Calculated properties

[LDA] Nb3V2Zn (space group Cmmm) (remark: doubtful: it includes the strain energy of another functional's geometry): mixing energy relative to V5Zn and Nb5Zn in the Cmmm structure = 42.71 meV per atom